When a C atom (bonded to H and 2 C, and to Si of the surface; one of 3 alike) of intact adsorbed aniline on pristine NiSi(010) in the Pnma setting with b as the smallest lattice parameter (coverage = 0.89/nm2) is calculated with RPBE ΔSCF on r²SCAN+rVV10 geometries (remark: not checked against measurements; the thin slab distorts; the surface is metastable, as it has a lower form), the core-level C 1s binding-energy shift (relative to C bonded to H and 2 C in gaseous aniline, a mean over 3 such atoms, after adding the adsorbate-free surface's work function) is -0.52 eV.

When a parallel bilayer of CdI2-type ZnBr2 on ZrS2 midway between AbC AbC and AbC BcA stacking (stacking sequence read from the bottom up, capital letters denote anions, lattice-matched by strain) is calculated with HSE06-D3(BJ) on r²SCAN+rVV10 geometries (remark: not checked against measurements; sensitive to the layer spacing, which this method didn't relax), the energy relative to AbC AbC stacking is 22.51 meV per unit cell.